Calculated properties

compound & symmetry & case & experiment & method & remark & E$_{vac}$ − E$_{VBM}$ [eV] \\
\hline
S5 Se1 W3 & - & nanosheet & - & SCAN & doubtful & 5.94 \\
silver gallium disulfide (AgGaS$_{2}$) & - & slab cut parallel to the (110) plane, about 8 Å thick (on the ordered crystal's own axes) & - & r2SCAN & - & 6.18 \\
ordered AlP$_{0.5}$As$_{0.5}$ (110) surface & Pmn2$_{1}$ & 6.8 Å film & - & HSE06@PBE & - & 6.02 \\
Hg2 Te3 Zn1 (010) surface & Imm2 & 6.9 Å film & - & HSE06 & - & 5.47 \\
Cd2 Se1 Te3 Zn2 (11$\bar{2}$0) surface & R3m & 11.1 Å film & - & PBE0 & - & 6.18 \\
Br6 Mg2 Sn1 & - & neutral magnesium vacancy in a sheet, 27-atom cell & - & PBE0@PBE & - & 7.33 \\
Ge1 S3 Sn4 Te2 (010) surface & R3m & 8.3 Å film & - & r2SCAN & - & 4.72 \\
ordered Sc$_{0.5}$In$_{0.5}$N (11$\bar{2}$0) surface & R$\bar{3}$m & 9.9 Å film & - & HSE06 & - & 4.82 \\
Na2LiF3 & P-3m1 & (10-10) surface, 11.0 Å film & - & LAK & - & 7.15 \\
Br16 Ca1 Cd4 Sr3 & - & nanosheet & - & LDA & - & 7.58 \\
silver monochloride (AgCl) & - & slab cut parallel to the (001) plane, about 11 Å thick, with Na for the outermost Ag & - & LDA & - & 5.01 \\
Ge1 N4 Si2 (010) surface & P2$_{1}$/m & 4.4 Å film & - & PBEsol & - & 5.98 \\
Mo1 S2 Te2 W1 & Cm & nanosheet, 1 layer & - & r2SCAN+D3(BJ) & - & 5.21 \\
ordered Si$_{0.5}$Sn$_{0.5}$ (0001) surface & P$\bar{6}$m2 & 20.9 Å film, hydrogen-capped & - & r2SCAN & - & 4.45 \\
Sc2Sb2S3Te3 & Cm & sheet, 1 layer & - & rev-vdW-DF2 & doubtful & 5.62 \\
Al1 Ga5 N6 (10$\bar{1}$0) surface & P31m & 4.8 Å film & - & HSE06@PBE & - & 6.40 \\
wurtzite InSb & P63mc & (11-20) surface, 9.2 Å film & InSb (F-43m): ionisation energy 4.77 eV & SCAN & - & 4.90 \\
ordered Sn$_{0.5}$Ge$_{0.5}$O$_{2}$ (010) surface & Cmmm & 6.6 Å film & - & PBEsol & - & 7.74 \\
ordered WSe$_{0.25}$S$_{1.75}$ & R3m & nanosheet, 1 layer & - & r2SCAN & doubtful & 5.91 \\
As1 Ga1 In2 Sb2 (010) surface & Cm & 9.0 Å film & - & PBE+D3(BJ) & - & 4.61 \\
Ge2 Se1 Sn1 Te2 (010) surface & Cm & 10.4 Å film & - & r2SCAN & - & 4.65 \\
ordered Hf$_{0.75}$Zr$_{0.25}$Se$_{2}$ & P2/m & nanosheet, 1 layer & - & r2SCAN+rVV10 & - & 5.83 \\
diamond-cubic germanium (001) surface & - & 7.1 Å film, hydrogen-capped & - & PBE0@PBE & - & 5.67 \\
Bi1 S1 Sc3 Se2 Te3 & - & neutral selenium vacancy (next to 2 Bi and 4 Sc) in a sheet, 20-atom cell & - & LDA & doubtful & 5.20 \\
ScAlN2 & R-3m & (11-20) surface, 4.5 Å film & - & BLYP & - & 3.13 \\
ordered GaSe$_{0.5}$S$_{0.5}$ & P$\bar{3}$m1 & nanosheet, 2 layers & - & r2SCAN+D3(BJ) & - & 5.89 \\
BiBr3 & C2/m & sheet, 2 layers & - & r2SCAN+D3(BJ) & - & 7.38 \\
cadmium dichloride (CdCl$_{2}$) & R$\bar{3}$m & nanosheet, 2 layers & - & PBEsol+D3(BJ) & - & 7.87 \\
Bi1 Sb2 Sc1 Se2 Te4 & - & nanosheet & - & SCAN & doubtful & 5.58 \\
tetragonal germanium(IV) oxide (100) surface & - & 9.0 Å film & - & PBE & - & 8.34 \\
Cd1 Hg1 Se1 Te1 (11$\bar{2}$0) surface & R3m & 9.1 Å film & - & PBEsol & - & 5.35 \\
Al2 As2 Ga1 P1 (010) surface & Cm & 8.0 Å film & - & PBE & - & 5.36 \\